the aqueous cleavage of the Zr-N bond of Zr(OH)3-NH2 (a cluster model of the oxidised surface of a nitride of Zr) by H3PO4, 3 further explicit waters, etchant at 1 mol/L, an alternative to the lowest path found, a path on which the metal first binds the new group by r2SCAN-D4/SMD//B3LYP-D4 (remark: this method missed its lab check; the metal has fewer neighbors than in many solids, so may react far more easily than its film; the metal may hold too few waters; ωB97M-V's barriers on metals are below measured ones) => Gibbs free energy barrier at 25 °C (largest rise from the reactants or any preceding minimum) 56.5 kJ/mol
H3PO4-assisted hydrolysis of the Si–Si bond in the silicon cluster model SiH2F-SiH3 in aqueous solution, with 3 extra explicit water molecules and 1 M etchant, via an associative route by r2SCAN-D4/SMD//B3LYP-D4 (remark: this method missed its lab check; the vibrations don't confirm a saddle) => Gibbs free energy barrier at 25 °C (largest rise from the reactants or any preceding minimum) 97.4 kJ/mol, log10 of the Eyring rate constant per bond (s⁻¹) at 25 °C and 1 M etchant -4.3
the aqueous oxidation of the Ge-Ge bond of GeH(OH)2-GeH3 (a cluster model of germanium) by H2O2 with F⁻, 3 further explicit waters, etchant at 1 mol/L, its parts already together, multistep oxidation by LC-ωPBE-D3(BJ)/SMD//B3LYP-D4 (remark: this method missed its lab check; ωB97M-V's barriers for Ge and SiGe are far above those from measured etch rates) => Gibbs free energy barrier at 25 °C (largest rise from the reactants or any preceding minimum) 153.8 kJ/mol, log₁₀(k_TST/s⁻¹) per bond (25 °C, [preassociated etchant] = 1 M) -14.1
aqueous-phase reaction of two molecules of HF with the low-k SiCOH model cluster Si(OH)2F–CH3 that breaks the Si–C bond, 3 extra explicit water molecules, etchant 1 M with components pre-complexed, second non-lowest alternative, associative route by r2SCAN-D4/SMD//B3LYP-D4 (remark: this method missed its lab check) => Gibbs free energy barrier at 25 °C (largest rise from the reactants or any preceding minimum) 137.5 kJ/mol